Calculated properties

Mn in fcc Ir (at the Σ3 (111)[1-10] coherent twin STGB), substituted for Ir, areal solute concentration 5.21 atoms/nm² by DFT (LDA) => magnetic moment of the Mn solute 2.08 μB
Mn at the Σ17 (530)[001] symmetric tilt grain boundary in bcc Mo, substituting for Mo, 3.46 solute atoms per nm² by DFT (LDA) (remark: the functionals differ on the solute's moment) => magnetic moment of the Mn solute 0.00 μB